Computed values

| formula | symmetry | case | method | remark | result |
|---|---|---|---|---|---|
| clean TiN(100) surface | - | full inhibitor layer of 1,2,4-triazole (bound by triazole → C2H2N3* + ½ H2), 1.78 nm² cell, 5.6 molecules per nm² | r2SCAN+rVV10 | this method missed its lab check on layers' densities and losses | average energy change of the reaction per molecule -1.87 eV; energy change on re-adsorption of the most loosely bound inhibitor molecule -1.53 eV |
| HfZrO4 | Pc | Fe on Hf's site, polar orthorhombic phase, Hf and Zr in alternate (001) planes, charge 0, spin 3, about C1 symmetry, nucleus: O with 2 Zr at 2.02 to 2.15 Å and 1 Fe at 2.03 Å, 2.03 Å from the atom with the most spin | r2SCAN on HSE06 geometries | a lower, rearranged state exists | Voronoi atomic spin population ρ 0.141 electrons |
| Ru(0001) with adsorbed Ru(CH2CCH2) | - | - | rev-vdW-DF2 | - | Bader charge on the adsorbate (net) -0.41 e; work-function difference between the surface with and without the adsorbate, one adsorbate per 1.02 nm² -0.77 eV; highest-frequency harmonic mode of the adsorbate 3041 1/cm |
| β-gallium oxide | - | copper-on-gallium substitution, octahedral Ga site, neutral, 2 unpaired electrons, 1e20 defects/cm³, averaged over directions | r2SCAN + T-matrix and Boltzmann transport | this method missed its lab check; leaves out scattering by the defect's spin or reorientation; probably a little high, from the phonon mesh | lattice thermal conductivity reduction at 300 K 2.5 %; thermal resistivity increment ΔW (300 K) 1.4 m K/kW |
| InGaZnO4 in a low-density amorphous state at 5.53 g/cm³ | - | In atom (bonded to 5 O at 2.04 to 2.39 Å), defect-free, quenched sample 5 | LAK on r2SCAN geometries | such values missed their lab check, which had only other elements; a learned potential made the glass | ¹¹⁵In C_Q 288 MHz |
| Al(111) with 3.6 H per nm² on its terrace | - | etch step *AlH2 + *H → AlH3(g) (the Al is an adatom, and takes H from the terrace), 1.10 nm² cell | rev-vdW-DF2//r2SCAN+rVV10 | not checked against measurements | ΔE to the separated products 0.64 eV; reaction energy excluding product desorption -0.44 eV; product desorption energy 1.08 eV; energy change to the adsorbed product in its lowest-energy binding mode found -0.53 eV; negative of the adsorption energy of the gaseous product in its most stable adsorbed form found 1.17 eV |
| adsorbate-free Si(100) with buckled Si-Si dimers in a p(2×2) arrangement | - | surface Si atom (bonded to 3 Si, and to N of the adsorbate; 0.4 Å below the adsorbate-free surface's top heavy atom; one of 3 alike) beside reacted Sn(NMe2)4 (split into C6H18N3Sn (on Si) and C2H6N (on Si)), coverage 0.85 per nm² | r2SCAN on r2SCAN+rVV10 geometries | other products may be lower | ground-state Bader charge of Si 0.57 e; atoms-in-molecules (AIM) charge on Si with the core vacancy present and its charge counted -0.45 e; CLS_max − CLS_min for Si 2p3/2 over like atoms (initial state) 0.12 eV |
| β-Si3N4 | P63/m | interstitial H, charge 0, spin 1/2, about C3h symmetry, nucleus: Si with 4 N at 1.73 to 1.74 Å, 3.06 Å from the atom with the most spin, mean of 6 alike | PBEsol on HSE06 geometries | this charge is never the stable one | Voronoi atomic spin population ρ 0.001 electrons |
| surface reaction CH3NCH_ads → CH3N_ads + CH_ads at the Al/Rh-terminated (110) surface of RhAl | - | - | rev-vdW-DF2 | - | C–N distance in the transition state, breaking bond 2.04 Å; imaginary frequency of the transition state (magnitude, rigid slab) 338 1/cm; net adsorbate charge at the transition state from Bader analysis -1.56 e; ZPE correction to E_a,fwd -0.09 eV |
| aqueous reaction of Cl2 with GeH2(GeH3)-GeH3 (a model cluster for germanium) that oxidizes the Ge–Ge bond | - | 3 further explicit waters, etchant at 1 mol/L, one-step oxidation | PBE0-D3(BJ)/SMD//B3LYP-D4 | this method missed its lab check | relative Gibbs energy of the pre-reactive complex (25 °C, separated reactants as zero) 27.6 kJ mol⁻¹; Gibbs energy of the transition state relative to the separated reactants (2 Ge-Cl bonds form, Ge-Ge breaks and Cl-Cl breaks, 25 °C) 72.9 kJ/mol; Gibbs free energy of the product complex relative to the separated reactants at 25 °C -257.2 kJ mol⁻¹ |
| aqueous reaction Si(NH2)3-NHSiF3 + HF + H3O⁺ (Si–N cleavage, silicon nitride cluster model) | - | 3 further explicit waters, etchant at 1 mol/L, its parts already together, associative path | ωB97M-V/SMD//B3LYP-D4 | this method missed its lab check | relative Gibbs energy of the pre-reactive complex (25 °C, separated reactants as zero) -20.8 kJ mol⁻¹; ΔG‡(TS1) vs. separated reactants (Si–O formation + H transfer, 25 °C) -4.7 kJ mol⁻¹; ΔG for forming the first intermediate, an adduct, from the separate reactants at 25 °C -34.0 kJ mol⁻¹; second-intermediate free energy referenced to the free reactants (adduct, 25 °C) -82.0 kJ mol⁻¹; Gibbs free energy of TS3 (H transfer) relative to the separated reactants at 25 °C -72.6 kJ mol⁻¹; free energy of adduct intermediate IM3 with respect to the isolated reactants at 25 °C -77.3 kJ mol⁻¹ |
| m-hafnium oxide | - | missing oxygen atom, on the O site with 3 Hf neighbours at a mean 2.08 Å, net spin 1 μB at charge +1 and 0 μB at charge 0, in a metastable form at charge 0 | HSE06 | - | ε(1+/0) − E_v 4.12 eV; E_c − ε(1+/0) 1.60 eV |
| bare Mo(110) | - | surface Mo atom (bonded to 10 Mo, and to C of the adsorbate; level with the adsorbate-free surface's top heavy atom) beside intact adsorbed Mo(C6H6)2, coverage 0.89 per nm² | r2SCAN on r2SCAN+rVV10 geometries | partly dissociated, with a bond stretched by over 18%; at best metastable, as a reacted form is lower | ground-state Bader charge of Mo 0.14 e; atoms-in-molecules (AIM) charge on Mo with the core vacancy present and its charge counted -0.30 e |
| Se(OH)2⁻ formation by electron attachment to gas-phase SeO(OH)2 with loss of a neutral oxygen atom | - | - | CCSD(T)//ωB97X-D3(BJ) | not checked against measurements | reaction threshold energy from thermochemistry at 0 K 3.50 eV |
| the gas-phase dissociative electron attachment e⁻ + RuBr(CO)3 → Ru(CO)3 + Br⁻ | - | - | CCSD(T)//ωB97X-D3(BJ) | not checked against measurements | reaction threshold energy from thermochemistry at 0 K -0.31 eV |
| CHC(O)O adsorbed on Cu(111) | - | - | optB88-vdW//rev-vdW-DF2 | the same calculation in rev-vdW-DF2 missed its lab check | E_form (ref. CH4(g), H2O(g), H2(g)) 4.13 eV |
| Na–Hf pair (neutral atoms, isolated) | - | lowest electronic state found, positive if the Hf end is positive | scalar-relativistic r2SCAN | - | dipole moment with the atoms 2 Å apart -2.67 D; dipole moment with the atoms 2.2 Å apart -3.04 D; dipole moment with the atoms 2.4 Å apart -3.31 D; dipole moment with the atoms 2.6 Å apart -2.06 D; dipole moment with the atoms 2.8 Å apart -2.17 D |
| ZrO2 (polar orthorhombic Pca2₁) doped with Ga on 6.25% of the cation sublattice and charge-balanced by vacancies on 1.56% of O sites | - | (111) film at +1% biaxial strain, one quasi-random Zr30Ga2O63 cell | LDA | not checked against measurements | calculated band gap E_g (counting any defect levels) 3.5 eV |
| splitting of the Ge–H bond in Ge(GeH3)2(OH)–H (a cluster mimicking Ge) by molecular water under aqueous conditions | - | 3 further explicit waters, in pure water, direct path with no adduct | LC-ωPBE-D3(BJ)/SMD//B3LYP-D4 | this method missed its lab check | relative Gibbs energy of the pre-reactive complex (25 °C, separated reactants as zero) 11.1 kJ mol⁻¹; ΔG(separated reactants → TS) at 25 °C for Ge–H rupture accompanied by Ge–O formation and 3 H transfers 160.7 kJ mol⁻¹; Gibbs free energy of the product complex relative to the separated reactants at 25 °C -2.1 kJ mol⁻¹ |
| model native oxide of Mo: a-MoO3, 4.1 OH nm⁻² | - | reaction O-H* + Ru(tmm)(CO)3 → O-Ru(CO)3(tmm·H)* (Ru(tmm)(CO)3 = tricarbonyl(trimethylenemethane)ruthenium) at a full inhibitor layer of (dimethylamino)trimethylsilane (bound by SiMe3(NMe2) + H* → SiC3H9* + C2H7N; 2.7 per nm²), less one molecule per cell,, 1.46 nm² cell | r2SCAN+rVV10 | not checked against measurements; a structure isn't fully relaxed; from a constrained structure, not a true saddle; one patch of a glass that a learned potential made | E_a from the adsorbed state 0.79 eV |
| gas-phase reaction ZnBr2 → ZnBr + Br | - | - | PBE0-D3(BJ) | - | bond-breaking enthalpy at 298 K 366.6 kJ mol⁻¹; reaction entropy at 298 K and 1 bar 136 J/(mol K) |
| amorphous In-Ga-Zn oxide (In:Ga:Zn = 1:3:2) | - | O atom (bonded to 2 In, 1 Ga and 1 Zn; 3.68 Å from the defect) at interstitial H (charge +1; as a hydroxyl; nearest metals Zn at 2.5 Å, In at 2.5 Å, Ga at 2.5 Å, Zn at 2.6 Å and In at 2.7 Å) | LAK on r2SCAN geometries | such values missed their lab check; a learned potential made the glass | C_Q(¹⁷O) -2.84 MHz |
| an isolated pair of neutral Ar and Re atoms | - | lowest electronic state found, the interaction energy over the bare nuclei's repulsion | scalar-relativistic r2SCAN | not checked against measurements; lacks spin-orbit coupling, which matters here | screening function at an interatomic distance of 1 Å 0.00728; screening function at an interatomic distance of 1.1 Å 0.00519; screening function at an interatomic distance of 1.2 Å 0.00373; screening function at an interatomic distance of 1.3 Å 0.00269; screening function at an interatomic distance of 1.4 Å 0.00194; screening function at an interatomic distance of 1.5 Å 0.00140 |
| dissociative ionization of gaseous CBr by electron impact to form C⁺ + Br + 2 e⁻ | - | - | B2GP-PLYP-D3(BJ)//ωB97X-D3(BJ) | not checked against measurements | reaction threshold energy from thermochemistry at 0 K 14.60 eV |
| rocksalt magnesium oxide | - | hafnium-on-magnesium substitution, in its lowest form at each charge | HSE06 | not checked against measurements | formation energy relative to the unstrained crystal at -1.5% hydrostatic volume strain, charge +2, Fermi energy at the valence band edge 155 meV; formation energy relative to the unstrained crystal at +1.5% hydrostatic volume strain, charge +2, Fermi energy at the valence band edge -148 meV; formation energy shift for q = +2 at E_F = E_V under -2% in-plane biaxial strain on (001), energetically preferred orientation 397 meV; formation energy shift for q = +2 at E_F = E_V under +2% in-plane biaxial strain on (001), energetically preferred orientation -204 meV; change in defect formation energy at -1% strain under uniaxial stress along [110] for charge state +2, most favorable orientation, Fermi level at the VBM 132 meV; change in defect formation energy at +1% strain under uniaxial stress along [110] for charge state +2, most favorable orientation, Fermi level at the VBM 26 meV |
| CsRh2As2 | I4/mmm | r2SCAN structure | PBEsol + Boltzmann transport with a constant mean free path | the same calculation in r2SCAN missed its lab check; so anisotropic that a polycrystal's value can lie far from the mean | Hall carrier density at 295 K from the absolute value of the average Hall coefficient 0.767 ×10²² cm⁻³; Hall mobility at 295 K normalized to a 1 nm mean free path 3.05 cm²/(V s) |
| Hg_Pd substitutional defect in amorphous Pd78Cu6Si16 | - | mean over sites | r2SCAN | not checked against measurements; a learned potential made the glass | substitutional defect formation energy (bulk Hg and bulk Pd reservoirs) 0.51 eV |
| cerium-doped Hf0.5Zr0.5O2 in the polar Pca2_1 phase, Ce on 6.25% of cation sites | - | (001) film at +2% biaxial strain, one quasi-random Hf15Zr15Ce2O64 cell, uniform polarization reversal with oxygen crossing the cation planes, through Pbcm | r2SCAN+rVV10 | this method missed its lab check; real films switch at far lower fields | intrinsic coercive field from the maximum slope of the switching path, forward 14.6 MV/cm; intrinsic E_c from the steepest slope of the path (backward) 14.5 MV/cm |
| gas-phase dissociative ionization e⁻ + Co(MeCp)H → CoH + MeCp⁺ + 2 e⁻ | - | - | B2GP-PLYP-D3(BJ)//ωB97X-D3(BJ) | not checked against measurements; spin-contaminated; an electronic state is unsure; a ground state's spin is unsure | reaction threshold energy from thermochemistry at 0 K 11.54 eV |
| low-cristobalite SiO2(101) surface with 4.9 F per 100 Å² | - | etch step (*O)3SiF + HCl(g) → (*O)2SiClF + *OH (HCl breaking the Si-O back bond), 1.63 nm² cell | HSE06-D3(BJ)//r2SCAN+rVV10 with a ωB97M-V cluster correction | r2SCAN+rVV10 missed its lab check on barriers | energy barrier from the adsorbed reactants to the transition state 1.58 eV; energy of the transition state with respect to the infinitely separated reactants 1.38 eV; E_a,rev 0.58 eV; effective barrier (largest energy rise from an earlier to a later state along the pathway) 1.58 eV |
| silver (Ag) | Fm-3m | substitutional In on the Ag site at the maximum of the generalized stacking fault energy (GSFE) curve for 1/6[11-2] slip on the (111) plane | r2SCAN | not checked against measurements | segregation energy at the site closest to the fault plane (negative = bound) -0.024 eV; change in fault energy per 1% of sites, estimated for a dilute random solid solution -0.1 mJ/m² |
| hexagonal GaN (P63mc) with Si substituting for 2.78% of the N atoms (1.2×10²¹ cm⁻³) | - | periodic array of neutral dopants, at the undoped r2SCAN lattice, no spin-orbit coupling | HSE06 on r2SCAN geometries | not checked against measurements; the valence band edge is ill-defined | calculated mean energy of the second-lowest majority-spin impurity band in the gap (above the valence band edge) 0.87 eV; calculated bottom of the second-lowest majority-spin impurity band in the gap (above the valence band edge) 0.73 eV; calculated top of the second-lowest majority-spin impurity band in the gap (above the valence band edge) 1.06 eV; filling of the second-lowest majority-spin impurity band in the gap 100 %; share on Si of the second-lowest majority-spin impurity band in the gap 23 %; contribution of the neighbors of Si to the second-lowest majority-spin impurity band in the gap 26 % |